Within r2SCAN+SOC, InIr$_2$Sc (Fm$\bar{3}$m, cubic) is found to have a density of states within about 0.2 eV of the Fermi level of 0.179 states/eV per atom.
In$_3$Ni$_4$Y$_2$ (P$\bar{3}$m1, trigonal) was studied in HSEsol, where its density of states within about 0.2 eV of the Fermi level equals 0.376 states/eV per atom.